Computed values

amorphous SiO2 with 4.1 OH per nm², band of the O-H stretch of hydrogen-bonded OH bonded to Si (the highest in wavenumber of 3 such; one mode per cell) at the reacting site before the step O-H* + O-SiMe2(NMe2)* → (O)2SiMe2* + HNMe2 (earlier: SiMe2(NMe2)2 binds at O-H and loses NMe2 as HNMe2), 1.5 nm² cell / DFT-PBEsol (remark: not checked against measurements; one small patch, and a learned potential made the glass; rough, from few k-points) / infrared intensity (per cell, summed over both in-plane directions): 600 km/mol
otherwise H-covered Si(110), band of the bend of SiH bonded to three Si (4 modes per cell) at the reacting site before the step GeH3* → GeH* + H2(g) (at two bonded surface atoms (Si-GeH3 and Si-H)), 1.3 nm² cell / rev-vdW-DF2 (remark: not checked against measurements) / infrared intensity (per cell, field normal to the surface): 1.3 km/mol